Calculated properties

Q: What does PBE0-D3(BJ) on r2SCAN+rVV10 geometries give for the reaction Al-N + H2 → Al-H + H-N of one molecule with one Al-N bond in amorphous AlN (at one 2.04 Å bond picked for a low transition state, with the attacked Al bonded to 4 N, and the leaving N to 4 Al at angles of 87°, 114° and 116° to the bond) (remark: the same calculation in r2SCAN+rVV10 missed its lab check on reaction energies; a learned potential made the glass; the search is unsure in glasses with a metal)?
A: The ΔE_r with respect to the isolated gas molecule and the empty glass host (exothermic if < 0) is -0.06 eV.